nickel germanide (001) [Pnma]/NiSi₃P₄ (100) [I4̄2m] junction; r2SCAN+rVV10; shortest distance across: 2.20 Å; interface dipole: -0.72 eV
TiW (111) [Fd3̄m] [bcc (111)]/gallium germanium telluride (0001) [R3̄m] interface; r2SCAN+rVV10 with HSE06 band edges (remark: this method failed a lab check: a barrier's change between two metals on one substrate); electron barrier: 0.79 eV; hole barrier: 0.01 eV
a-Y₂O₃/ML molybdenum disulfide interface; r2SCAN (remark: a learned potential made the glass; this method failed its lab check); insulator density: 4.997 g/cm³; insulator's optical permittivity: 3.810
C₄₉-TiSi₂/silicon (110) stack, with Zr segregation; r2SCAN; interface energy: 0.60 J/m²
Al in place of Si at the interface of C49-TiSi2(010) on Si(001), 1.69×10¹⁴ per cm²; HSE06 (remark: a nearly equal site gives another shift; an idealized interface; the same calculation in r2SCAN failed its lab check); electron barrier: 0.79 eV; hole barrier: 0.36 eV
Hg0.1875Mg0.8125Se/GaP0.1875Sb0.8125 on InP(110); HSE06 with spin–orbit coupling; hole barrier from the first layer into the second: -1.950 eV; calculated first layer's gap: 2.463 eV; calculated second layer's gap: 0.768 eV
silver (111)/matlockite-structured lanthanum oxybromide (001); r2SCAN+rVV10 (remark: this method failed a lab check: a work of adhesion's change between two substrates); work of separation: 0.37 J/m²; work of adhesion (at most twice the metal's surface energy): 0.37 J/m²; contact angle: 135 degrees
silver niobate/lead titanate heterojunction on AgNbO₃(001); a dielectric-dependent hybrid with spin–orbit coupling; hole barrier from the first layer into the second: -0.256 eV; calculated first layer's gap: 2.263 eV; calculated second layer's gap: 2.460 eV